| compound | functional | nearest-neighbour distance to Ir at the preferred adsorption site [Å] | z_ad − z_top(clean) at the lowest-energy site [Å] | Bader charge in the ground-state adsorption site [e] | adatom local spin magnetic moment, magnitude, by Hirshfeld analysis at the energetically most favorable site [Bohr magnetons] | hcp versus fcc hollow energy difference, hcp minus fcc [eV] |
|---|---|---|---|---|---|---|
| isolated Mo adatom on Ir(111) under 1.5% biaxial tensile strain | r2SCAN+rVV10 | 2.35 | 1.66 | 0.84 | 0.00 | -0.239 |